Calculated properties

Within DFT (PBEsol), a rhombohedral NaHS(112̄0) slab in R3m (15.5 Å film) is found to have an E_surf of 0.3 J/m2.
a rhombohedral PtRu(112̄0) slab in R3̄m (8.1 Å film) was studied in r2SCAN meta-GGA, where its workfunction equals 5.0 eV.
a tetragonal SnRh₄Sc₅(110) slab in P4/mmm (4.4 Å film) was studied in r2SCAN meta-GGA, where its workfunction equals 3.6 eV.
A slab model of the (110) surface of LaCaS₂ (about 12 Å thick ({100} on the underlying cubic axes), with Sr for the outermost Ca) was studied in r2SCAN meta-GGA, where its electronic DOS in a window of about ±0.2 eV centered on the Fermi energy equals 0.356 states/eV per atom.
Within MS-PBEl, TiOsRuSi in F-43m is found to have an enthalpy of mixing ΔH_mix from the Fm3̄m end members TiRu₂Si and TiOs₂Si of -6.413 meV per atom.
The (100) surface of MgSc2Pt2 in P4/mbm (7.5 Å film) was studied in TM, where its workfunction equals 3.6 eV.
orthorhombic ordered Cd₀.₄Zn₀.₆S₀.₄Se₀.₆ in Imm2 was studied in PET-OMAD-S+D3(BJ) (machine-learned potential) (remark: without LO-TO splitting), where its maximum zone-center phonon frequency (no LO-TO splitting) equals 308 1/cm.
Within r2SCAN meta-GGA, a neutral Mo vacancy defect (Vac_Mo) in tetragonal Pt₇Mo in I4/mmm (40-atom cell, Pt-rich) is found to have a defect formation energy of -0.3 eV.
Within SG4, the (100) surface of TiPt7 in I4/mmm (3.9 Å film) is found to have a workfunction of 5.3 eV.
orthorhombic NiTa₂Zr₄Ge₂ in Amm2 was studied in r2SCAN meta-GGA, where its average bond length from Ta to its 2 closest atoms equals 2.812 Å.
Within r2SCAN+rVV10, neutral interstitial Sn (Snᵢ) in rhombohedral SnPb₃S₄ in R3̄m (32-atom cell) is found to have a theoretical energy gap between occupied and unoccupied states of 0.000 eV.
The (110) surface of Ti2NbIn in P4/mmm (4.7 Å film) was studied in r2SCAN+SOC, where its workfunction equals 4.5 eV.
rhombohedral ordered Sc₀.₅In₀.₁₂₅Al₀.₃₇₅N in R3m was studied in DFT (PBEsol), where its formation energy from the elements equals -1.4 eV per atom.
Ag replacing Ni (Ag_Ni) (site 1 of 5) in rhombohedral Ni₅PdPt₂ in R3m (20% Ag) was studied in r2SCAN meta-GGA, where its electronic DOS in a window of about ±0.4 eV centered on the Fermi energy equals 0.811 states/eV per atom, its spin polarization around the Fermi energy equals -58.12 %, its total spin moment ms of the cell equals 3.693 Bohr magnetons and its highest spin moment of any atom equals 0.939 Bohr magnetons.
Mg substituting for Ni in rhombohedral La2MnNiO6 in R-3 (1 in 4) was studied in r2SCAN-L, where its total spin moment ms of the cell equals 18 Bohr magnetons and its highest spin moment of any atom equals 2.853 Bohr magnetons.
Within HSE06 hybrid DFT, P replacing Te (P_Te) (site 1 of 2) in orthorhombic In₂BaTe₄ in Cccm (1 in 16) is found to have a cell parameter a of 7.195 Å, a b-axis lattice constant of 12.12 Å, a c lattice constant of 12.32 Å, a mean dopant–neighbour distance over the 2 closest atoms of 2.564 Å and a relative change in volume per atom of -1.183 %.